Simulation summary

Task: estimate the DFT (PBEsol) result for Al incorporated on the Cu sublattice in orthorhombic Sr2CuO3 (Immm, no. 71) (sublattice concentration 1/5).
Answer: substitutional energy -3.37 eV

Task: estimate the HSE06 hybrid DFT result for Si incorporated on the Ga sublattice (site 6 of 6) in monoclinic Ga3PAsSb (Pm, no. 6) (sublattice concentration 1/12) (remark: doubtful: it includes the strain energy of another functional's geometry).
Answer: substitutional energy 1.68 eV

Q: What does PET-OMat-S (machine-learned potential) give for Ta incorporated on the Hf sublattice (15-fold site) in monoclinic Hf5AlSn2 (C2/c, no. 15) (sublattice concentration 1/20)?
A: The substitutional energy is 0.66 eV.

Q: What does HSE06 hybrid DFT give for Re incorporated on the Mo sublattice in TiMo2AlC2 MAX phase (sublattice concentration 1/16)?
A: The substitutional energy is 0.36 eV.

Q: What does MACE-MPA-0 (machine-learned potential) give for Al substituting for Co in Mn2Fe5Co (I4/mmm) (1 in 4)?
A: The substitutional energy is -0.93 eV.

Task: estimate the HSE06 hybrid DFT result for Ir incorporated on the In sublattice in CuAu-ordered CuInS2 (sublattice concentration 1/8) (remark: doubtful: it includes the strain energy of another functional's geometry).
Answer: substitutional energy 3.17 eV

Q: What does AM05 give for Co incorporated on the Pt sublattice in rhombohedral PtNi3GeSi3 (R3, no. 146) (sublattice concentration 1/4) (remark: doubtful: it includes the strain energy of another functional's geometry)?
A: The substitutional energy is -0.78 eV.

Task: estimate the optB86b-vdW result for Ta substituting for Hf in HfGe2 (C2/c) (1 in 10) (remark: doubtful: it includes the strain energy of another functional's geometry).
Answer: substitutional energy 1.43 eV

Task: estimate the DFT (PBEsol) result for Nb incorporated on the Ti sublattice (12-fold site) in rhombohedral TiW (R3, no. 146) (sublattice concentration 1/16).
Answer: substitutional energy 0.37 eV

Q: What does mBEEF give for vanadium incorporated on the Ti sublattice in CdI2-type TiTe2 (sublattice concentration 1/9) (remark: doubtful: it includes the strain energy of another functional's geometry)?
A: The substitutional energy is 0.92 eV.

Q: What does MACE-MPA-0 (machine-learned potential) give for Pt incorporated on the Rh sublattice (site 2 of 3) in orthorhombic Sr2Rh4InAs3 (C222, no. 21) (sublattice concentration 1/12)?
A: The substitutional energy is 0.25 eV.

Task: estimate the HSE06 hybrid DFT result for Re incorporated on the Ta sublattice in C40 TaSi2 (sublattice concentration 1/18) (remark: doubtful: it includes the strain energy of another functional's geometry).
Answer: substitutional energy 0.75 eV

Task: estimate the HSE06 hybrid DFT result for Sb incorporated on the Se sublattice in tetragonal Cd7S5Se2 (I-4m2, no. 119) (sublattice concentration 1/4) (remark: doubtful).
Answer: substitutional energy 2.54 eV

Q: What does PET-OMat-S (machine-learned potential) give for Pd substituting for Pt (next to 5 Al and 7 Pt) in Pt5Al3 (Pbam) (1 in 20)?
A: The substitutional energy is 0.01 eV.

Q: What does r2SCAN meta-GGA give for Te incorporated on the Sb sublattice (next to 1 In and 5 Sn) in tetragonal InSn2Sb3 (I4/mmm, no. 139) (sublattice concentration 1/15)?
A: The substitutional energy is -0.57 eV.

Task: estimate the DFT (PBEsol) result for Mo substituting for Ga in zinc-blende GaP (F-43m) (1 in 16).
Answer: substitutional energy 2.44 eV